DFT results

Q: What does PBEsol+D3 give for GaAlS3 [Cmc2_1, no. 36] (remark: doubtful)?
A: The electron effective mass m* is 0.44 m_e.

Q: What does r2SCAN give for a neutral indium-on-arsenic antisite defect (next to 1 Ga and 3 In) in In3Ga4P4As3 [R3m, no. 160] (cell size N_atoms = 42)?
A: The avg. 1NN radial relaxation around the defect (+ outward, − inward) is 0.111 angstrom and the largest displacement of a host atom is 0.264 angstrom.

Q: What does LDA give for Ag2CuAl2(0001) [R-3m, no. 166] (10.7 Å slab) (remark: doubtful: it includes the strain energy of another functional's geometry)?
A: The E_surf is 1.2 J/m^2.

Q: What does PBEsol+DMFT give for iron incorporated on the platinum sublattice (site 3 of 5) in Rh3Pt12Cu [P4/mmm, no. 123] (dopant: Fe, 4.17%)?
A: The largest local d moment surviving at long times in the paramagnet is 2.600 μB and the largest instantaneous d-shell magnetic moment is 2.773 μB.

Task: estimate the HSE06 result for ScCoNiGe2(100) [I-4m2, no. 119] (3.8 Å slab) (remark: doubtful).
Answer: E_vac − EF 4.2 eV

Task: estimate the HSE06 result for GaAl3BAs5 [Imm2, no. 44].
Answer: theoretical Eg^dir 1.470 eV

Task: estimate the HSE06+D3(BJ) result for germanium incorporated on the gallium sublattice (site 4 of 7) in ordered Ga0.875Al0.125Se0.875S0.125 [P3m1, no. 156] (1-in-21 replacement).
Answer: theoretical gap between the highest occupied and lowest unoccupied levels 0.000 eV and largest local magnetic moment (spin contribution) 0.144 μB

Q: What does r²SCAN+rVV10 give for chromium incorporated on the vanadium sublattice in HfVF6 [Fm-3m, no. 225] (1-in-4 replacement)?
A: The total spin moment per cell is 13 μB and the largest local magnetic moment (spin contribution) is 3.421 μB.